{"compound": "Ni4Pt2Si3", "space_group": "Amm2", "system": "-0.5% uniaxial strain along [010]", "method": "GGA-PBE", "a-axis length [Å]": 3.334, "lattice parameter b [Å]": 11.01, "cell length c [Å]": 6.259, "density [g/cc]": 10.25, "mean distance to the closest neighbouring atom [Å]": 2.338, "minimum first-shell coordination distance d_min of Pt [Å]": 2.353}
{"compound": "Mo2 Ta1 W2", "space_group": "#12", "system": "-0.8% isotropic strain within the (001) plane", "method": "PET-OMat-S (machine-learned potential)", "strain-induced change in total energy [meV per atom]": 2.523, "mean in-plane stress (negative in compression) [GPa]": -3.071}